Simulation summary

Ba-122 (BaFe2As2), (101) facet, slab thickness = 7.6 Å
functional: PET-OMat-S (machine-learned potential)
surface energy: 0.75 J/m2